DFT results

RPBE on rescaled r²SCAN geometries predicts that a substrate-free layer, 0.63 nm thick, parallel to the (110) plane of TaC in Fm-3m, cubic (4 atomic layers) has a density of states at the Fermi level of 0.354 states/(eV atom).

RPBE on rescaled r²SCAN geometries gives a substrate-free layer, 1.11 nm thick, parallel to the (10-11) plane of Ti in P6_3/mmc, hexagonal (10 atomic layers, both faces Ti-terminated and cut 0.37 Å above the next layer) (remark: functionals differ widely on its moments) a density of states at the Fermi level of 1.17 states/(eV atom).

PBEsol on rescaled r²SCAN geometries predicts that a free-standing 1.22 nm diameter [0001] nanowire of Cu2Al3 in P-3m1 (40 atoms per repeat, as Al24Cu16) has a density of states at the Fermi level of 0.455 states/(eV atom).

r²SCAN on PBEsol geometries predicts that Br randomly substituted for Ta in Ta in Im-3m, cubic (3.0 per 100 lattice sites) has a density of states at the Fermi level of 1.1 states/(eV atom).

PBEsol on rescaled r²SCAN geometries predicts that a free-standing wire, 0.44 nm across and running along [110], of Ru2Al3 in I4/mmm, tetragonal (5 atoms per repeat, as Al3Ru2) (remark: functionals differ widely on its moments; its moments gain little, and may vanish with more k-points) has a density of states at the Fermi level of 0.839 states/(eV atom).

RPBE on rescaled r²SCAN geometries predicts that a substrate-free layer, 1.21 nm thick, parallel to the (110) plane of Rh in Fm-3m, cubic (9 atomic layers, with 9.8 F atoms/nm² adsorbed in an ordered layer on the top face) (remark: functionals differ widely on its moments) has a density of states at the Fermi level (per atom of the conductor) of 1.72 states/(eV atom).

PBEsol + non-self-consistent spin-orbit coupling on rescaled r²SCAN geometries gives a free-standing wire, 0.48 nm across and running along [110], of W2N in I4_1/amd, tetragonal (9 atoms per repeat, as W6N3) (remark: partly reconstructed from the ideal cut; functionals differ widely on its moments) a density of states at the Fermi level of 0.476 states/(eV atom).

LDA on PBEsol geometries gives W randomly substituted for Cu in Cu in Fm-3m, cubic (2.9 per 100 lattice sites) a density of states at the Fermi level of 0.35 states/(eV atom).

PBEsol on rescaled r²SCAN geometries gives a free-standing 0.41 nm thick (100) film of Ta2Si in I4/mcm (4 atomic layers, both faces Si-terminated) a density of states at the Fermi level of 0.896 states/(eV atom).

DFT-PBEsol predicts that amorphous Ir45Ta30N25 (melt-quenched) (remark: a learned potential made the glass) has a density of states at the Fermi level of 0.50 states/(eV atom).

PBEsol + non-self-consistent spin-orbit coupling on rescaled r²SCAN geometries gives a free-standing 0.67 nm thick (100) film of NbP in I41md (4 atomic layers, with 2.6 F atoms/nm² adsorbed in an ordered layer on the top face) a density of states at the Fermi level (per atom of the conductor) of 0.548 states/(eV atom).

DFT-r2SCAN gives a substrate-free layer, 1.12 nm thick, parallel to the (101) plane of CuAl2 in I4/mcm, tetragonal (18 atomic layers, both faces Al-terminated and cut 0.34 Å above the next Cu layer, with 4.3 N atoms/nm² adsorbed in an ordered layer on the top face) (remark: partly reconstructed from the ideal cut) a density of states at the Fermi level (per atom of the conductor) of 0.350 states/(eV atom).